DFT results

| formula | symmetry | case | functional | remark | result |
|---|---|---|---|---|---|
| InAlP2 | P-4m2 | Ag on In's site | DD-RSH-CAM | - | photoluminescence linewidth at room temperature for recombination of a conduction-band electron with the defect in charge state -1 0.24 eV |
| cubic CdMg<sub>3</sub>Te<sub>4</sub> | #215 | W atom occupying a Mg lattice site (W<sub>Mg</sub>), atomically ordered alloy | DD-RSH-CAM | - | emission FWHM at room temperature for hole capture in charge state 0 0.31 eV |
| tetragonal germanium dioxide | - | Ni atom occupying a Ge lattice site (Ni<sub>Ge</sub>) | DD-RSH-CAM | this method missed its lab check on levels | emission FWHM at room temperature for hole capture in charge state -2 0.69 eV |
| monoclinic Al<sub>3</sub>YN<sub>4</sub> | #8 | Nb atom occupying an Al lattice site (Nb<sub>Al</sub>), ordered alloy, Wyckoff position 2a, coordinated by 4 N at an average distance of 1.95 Å | DD-RSH-CAM | - | emission FWHM at room temperature for hole capture in charge state +1 0.64 eV |